First-principles data

1. HfSb(2 0 1) [P2₁3, cubic]: r2SCAN surface energy 1.21 J/m2